Computed values

When the (1 3 1) surface of Y-Pd-In-Al compound Y3Pd3InAl2 in Amm2, orthorhombic (outermost layer 2 Pd, subsurface 2 Y) is calculated with r2SCAN, the vacuum work function is 3.57 eV. We ran r2SCAN on the (10-12) surface of Sr-Hg-Sn compound SrHgSn in P63mc, hexagonal (outermost layer Sn, subsurface Hg and 2 Sr) and found that its vacuum work function is 3.74 eV. When the (1 0 -1) surface of Ti-W compound TiW in P21/m, monoclinic (outermost layer Ti2W, subsurface TiW2) is calculated with r2SCAN, the vacuum work function is 3.79 eV. When the (1 1 1) surface of Mn-Nb-Al compound Mn2NbAl in Fm-3m, cubic (outermost layer Nb, subsurface Mn) is calculated with r2SCAN, the vacuum work function is 3.31 eV. When the (1 0 0) surface of La3Ni2Ge4 (lanthanum nickel germanide) in C2/m, monoclinic (outermost layer half a layer of La, subsurface Ge and Ni) is calculated with r2SCAN, the vacuum work function is 2.86 eV. We ran r2SCAN on the (21-31) surface of La6BiO12 (lanthanum bismuth oxide) in R-3, rhombohedral (outermost layer O, subsurface O and 2 O) and found that its vacuum work function is 5.25 eV. When the (2 0 -1) surface of Y2IrGe2 (yttrium iridium germanide) in C2/m, monoclinic (outermost layer Y, subsurface YGe) is calculated with r2SCAN, the vacuum work function is 2.83 eV. We ran r2SCAN on the (0 1 1) surface of Fe-Co-Al compound Fe2CoAl in Immm, orthorhombic (outermost layer Al, subsurface Fe) and found that its vacuum work function is 4.22 eV. When the (0001) surface of GdAuIn in P-62m (ending in Gd3Au over Au2In3) is calculated with r2SCAN, the vacuum work function is 3.14 eV. When the (1 0 0) surface of Zr-Ga compound Zr3Ga2 in P4/mbm, tetragonal (outermost layer Ga, subsurface Zr) is calculated with r2SCAN, the vacuum work function is 4.27 eV. We ran r2SCAN on the (0 1 0) surface of La-Pt-Au compound La4PtAu3 in Pmm2, orthorhombic (outermost layer La2Au2, subsurface La2PtAu) and found that its vacuum work function is 3.04 eV. We ran r2SCAN on the (001) surface of U2O2Te in I4/mmm (ending in half a plane of Te over U) and found that its vacuum work function is 4.25 eV. When the (0 0 1) surface of Y3Ge7 (yttrium germanide) in Cmmm, orthorhombic (outermost layer 5 Ge, subsurface Y3Ge2) is calculated with r2SCAN, the vacuum work function is 4.81 eV. When the (10-12) surface of Ba2AgAuP2 in P-6m2 (ending in AgP over 2 Ba) is calculated with r2SCAN+rVV10, the vacuum work function is 2.74 eV. When V4Si2C (0 1 0) in Pbam, orthorhombic (outermost layer Si, subsurface V) is calculated with r2SCAN, the vacuum work function is 4.42 eV. We ran r2SCAN on the (1 0 0) surface of Na-Ag compound NaAg2 in Fd-3m, cubic (outermost layer 2 Ag, subsurface Na) and found that its vacuum work function is 3.83 eV. When the (1 0 1) surface of Ba2As (barium arsenide) in I4/mmm, tetragonal (outermost layer half a layer of Ba, subsurface Ba and As) is calculated with r2SCAN+rVV10, the vacuum work function is 2.13 eV. When the (1 0 0) surface of Sr-Ca-Ag compound Sr2Ca3Ag2 in C2/m, monoclinic (outermost layer Ca, subsurface SrAg) is calculated with r2SCAN, the vacuum work function is 2.79 eV. When the (0001) surface of La-Y-Ag-Sn compound LaYAg2Sn2 in P3m1, trigonal (outermost layer Ag, subsurface Sn) is calculated with r2SCAN, the vacuum work function is 4.93 eV. We ran r2SCAN on the (110) surface of Ho2NiSn6 in Cmmm (ending in Sn over Ni) and found that its vacuum work function is 4.44 eV. When the (001) surface of MnGaAl in P42/mmc (ending in half a plane of Mn over GaAl) is calculated with r2SCAN, the vacuum work function is 4.04 eV. We ran r2SCAN on the (1 0 0) surface of Yb-Mo-Al compound YbMo2Al4 in I4/mmm, tetragonal (outermost layer 2 Al, subsurface YbMo2) and found that its vacuum work function is 4.29 eV. We ran r2SCAN on the (1 1 0) surface of Mg-Pd-Ag-Ga compound MgPdAgGa in F-43m, cubic (outermost layer MgPdAgGa, subsurface MgPdAgGa) and found that its vacuum work function is 4.36 eV. Experiment gives Ti5Si3 (P63/mcm) a work function of 3.71 eV. We ran r2SCAN on D88 pentatitanium trisilicide (0001) (outermost layer Ti3Si3, subsurface 2 Ti) and found that its vacuum work function is 4.33 eV.